Calculated properties

Within r²SCAN, the intrinsic Frank partial in Ga1 Sb1 (#216) (Burgers vector b = 1/3⟨111⟩, dislocation line ∥ ⟨110⟩, stacking fault plane (111), most stable core found, periodic dipole array, core–core distance 18 Å) (remark: not checked against measurements) is found to have a length of the most compressed Ga-Sb bond, Sb core of 2.60 Å, a maximum Ga–Sb bond length at the Sb core of 2.86 Å, a minimum Sb-Sb bond length at the Sb core of 2.92 Å and a maximum Sb–Sb bond length at the Sb core of 3.25 Å.